Simulation summary

YAlSi (#109); r2SCAN; abs. cross section per particle volume (small sphere in water, 400–700 nm) 15 μm²/μm³; abs. cross section per particle volume (small sphere in water, 700–1350 nm) 4.7 μm²/μm³
CoNb3Se6 (#182); r2SCAN; net magnetic moment μ 0.0 Bohr magnetons per atom